{"compound": "the reaction MoO2Cl2* + H* → MoO2Cl* + HCl* on Si-terminated Mo5Si3(110)", "method": "optB88-vdW//rev-vdW-DF2", "remark": "this method puts whole depositions too far uphill", "reaction energy with each species adsorbed separately [eV]": 1.09}
{"compound": "Rh(111) with 4.0 F/nm² on the terrace", "system": "etch step *RhF + *F → RhF2(g) (the Rh is an adatom, and takes F from the terrace), lateral cell area of 0.99 nm²", "method": "r2SCAN+rVV10", "remark": "not checked against measurements; its electronic state is in doubt; r2SCAN+rVV10's magnetism here may be an artefact", "reaction energy with the products still adsorbed [eV]": -0.48, "reaction energy, final state the adsorbed product in its most stable form found [eV]": -0.66}
{"compound": "substitutional F at a top-layer Ni site of the Ni-terminated δ-Ni2Si(100) surface", "system": "indexed with b < a < c, F off-site after relaxation", "method": "r2SCAN+rVV10 on rescaled rev-vdW-DF2 geometries", "remark": "the same calculation in rev-vdW-DF2 missed its lab check on pure metals", "segregation energy E_seg with respect to the same type of site at a depth of 4.4 Å (negative if this site is favoured) [eV]": -4.13}
{"compound": "dissociation step *cyclo[C(CH2CH3)(SiCl3)CHCHCHCH] → *C5H4Et + *SiCl3 on RuSi(110) (CsCl prototype, Ru/Si-terminated)", "method": "optB88-vdW//rev-vdW-DF2", "remark": "the same calculation in rev-vdW-DF2 missed its lab check; a much lower path may exist", "activation barrier relative to the adsorbed reactant [eV]": 1.23, "ETS relative to the gas-phase reactant [eV]": 0.31}
{"compound": "Si2H6(ads) on NiSi(111) (Ni/Si-terminated, precovered with Cp at 1.9 × 10¹⁴ cm⁻²)", "system": "simulation cell of 1.54 nm² in the surface plane", "method": "optB88-vdW//rev-vdW-DF2", "remark": "the same calculation in rev-vdW-DF2 missed its lab check on clean surfaces; an adsorbed state may be short-lived; the clean surface's cell may differ in width; it binds differently on the clean surface", "adsorption energy relative to that on the clean surface (positive = destabilized) [eV]": -0.27}
{"compound": "SOCl2 on trimethylsilylated α-cristobalite SiO2(101) (2.4 OSiMe3 and 2.4 OH per nm²)", "system": "coverage 0.61 × 10¹⁴ cm⁻², molecular state", "method": "r2SCAN+rVV10", "remark": "distant slab atoms move, so it may depend on the cell's size; one of several forms of this termination; at best metastable, as a reacted form is lower in r2SCAN+rVV10", "sum of the net atomic Bader charges over the adsorbate [e]": 0.00, "shift in the local vacuum level above the surface upon adsorption [eV]": 0.02}
{"compound": "a Si dangling bond (backed by two Ge and one Si) near the interface of HfO2/SiO2 on Si0.75Ge0.25(001) strained to Si", "system": "0.6 Å into the Si0.75Ge0.25 from interface 4, the lower (001) face of Si0.75Ge0.25 against SiO2, total charge 0, reaction: Si• + H2O → Si-OH + H", "method": "LC-ωPBE + transition-state theory with a kT/h prefactor", "remark": "one path at one site in one model; the released atom ends up bonded, not free; may include a change elsewhere in the stack; not checked against measurements", "log10 of the ZPE-corrected forward rate constant in s⁻¹ at 125 °C": -0.6, "log10 of the ZPE-corrected forward rate constant in s⁻¹ at 400 °C": 5.1, "log10 k_−1 (k_−1 in s⁻¹, reverse step, ZPE-corrected) at 125 °C": -4.2, "log10 k_−1 (k_−1 in s⁻¹, reverse step, ZPE-corrected) at 400 °C": 3.0}
{"compound": "bare AlN(10-10) surface", "system": "reaction GaCl3(g) → GaCl2* + Cl* (dissociative adsorption; GaCl2 goes to the N atom and Cl to the Al atom) at two bonded surface atoms (bare Al and bare N), 1.23 nm² slab cell", "method": "r2SCAN+rVV10", "ZPE shift of the initial-state adsorption energy (before reaction) [eV]": 0.02, "zero-point vibrational contribution to the energy of reaction, with the separated reactants as the zero of energy and the product as the final state [eV]": 0.02}